compound	symmetry	functional	theoretical E$_{gap}$ [eV]
RbBaI3	Pnma	DFT-HSE06	4.58